DFT results

Task: estimate the LDA result for Bi4Sb2S3 (space group P-3m1, trigonal).
Answer: electron band mass 0.08 m_e

Q: What does AM05 give for Ca2SiGeO6 (space group Fm-3m)?
A: The electron band mass is 0.30 m_e.

Q: What does PBEsol give for KHg2InSe4 (space group I222, orthorhombic)?
A: The electron band mass is 0.26 m_e.

Q: What does AM05 give for CaHfN2 (space group I-42d, tetragonal)?
A: The electron band mass is 0.49 m_e.

Q: What does PBEsol give for ordered GaP0.6As0.4 (space group R3m, rhombohedral)?
A: The electron band mass is 0.08 m_e.

Q: What does HLE17 give for BaNiF6 (space group R-3, rhombohedral) (remark: doubtful)?
A: The electron band mass is 3.48 m_e.

Q: What does PBEsol give for ZnCN2 (space group R-3m, rhombohedral)?
A: The electron band mass is 0.69 m_e.

Q: What does r2SCAN give for NaLuBi2O6 (space group R3, rhombohedral)?
A: The electron band mass is 0.52 m_e.

Task: estimate the r2SCAN+rVV10 result for ordered AlSi0.5Ge0.5Te3 (space group Cm, monoclinic).
Answer: electron band mass 0.43 m_e

Q: What does r2SCAN give for KZrF5 (space group Immm, orthorhombic) (remark: doubtful)?
A: The electron band mass is 2.82 m_e.

Q: What does r2SCAN give for LiK2BiCl6 (space group R3, rhombohedral) (remark: doubtful)?
A: The electron band mass is 1.47 m_e.

Task: estimate the r2SCAN result for LiBiSSe (space group R3m, rhombohedral).
Answer: electron band mass 0.25 m_e

Q: What does BEEF-vdW give for ordered Mg0.2Cd0.4Hg0.4S (space group R3m, rhombohedral)?
A: The electron band mass is 0.09 m_e.

Q: What does TASK give for ordered Cd0.25Hg0.5Zn0.25S0.25Te0.75 (space group Amm2, orthorhombic) (remark: doubtful: the gap is so narrow that the bands may be inverted)?
A: The electron band mass is 0.06 m_e.

Q: What does PBEsol give for LiSr2AgSb2 (space group P-6m2, hexagonal)?
A: The electron band mass is 0.30 m_e.

Task: estimate the r2SCAN result for In6Te3Se2S (space group P1, triclinic).
Answer: electron band mass 0.20 m_e

Task: estimate the vdW-DF3-opt2 result for Li2TeSeO6F2 (space group Cm).
Answer: electron band mass 0.83 m_e

Task: estimate the r2SCAN+D3(BJ)-ATM result for CaCdZn2Te4 (space group R3m, rhombohedral).
Answer: electron band mass 0.13 m_e

Task: estimate the HSE06+D3(BJ) result for Sc2SnSi3O11 (space group P1, triclinic).
Answer: electron band mass 0.74 m_e

Task: estimate the r2SCAN+D3(BJ) result for KBrF2 (space group P63/mmc).
Answer: electron band mass 1.07 m_e

Task: estimate the r2SCAN result for CsZn4P2As (space group P4/mmm, tetragonal).
Answer: electron band mass 0.22 m_e

Task: estimate the PBEsol result for ordered Ba1.5Sr0.5ZnS3 (space group Cm, monoclinic).
Answer: electron band mass 0.47 m_e

Q: What does PBEsol+U give for NaCuAsO4 (space group I-4, tetragonal) (remark: doubtful)?
A: The electron band mass is 7.54 m_e.

Q: What does r2SCAN+rVV10 give for Pb3SrNb2O9 (space group P-3m1)?
A: The electron band mass is 0.52 m_e.

Task: estimate the PBEsol result for CaGa2B2O7 (space group R32, rhombohedral).
Answer: electron band mass 0.57 m_e

Task: estimate the GAM result for CsRb2BiF6 (space group R3).
Answer: electron band mass 1.38 m_e

Q: What does r2SCAN+D3(BJ) give for Hf2PtSe6 (space group R-3, rhombohedral)?
A: The electron band mass is 0.66 m_e.

Task: estimate the r2SCAN result for BaSn2O3 (space group C2/c) (remark: doubtful).
Answer: electron band mass 0.59 m_e

Task: estimate the PBEsol result for YGaO2S (space group P4mm).
Answer: electron band mass 0.25 m_e

Q: What does PBEsol give for CdGeTeO6 (space group P312)?
A: The electron band mass is 0.25 m_e.

Task: estimate the r2SCAN result for PbZn3TeSe2S (space group Pm, monoclinic).
Answer: electron band mass 0.34 m_e

Q: What does r2SCAN give for Bi2AlGaO6 (space group Cm)?
A: The electron band mass is 0.37 m_e.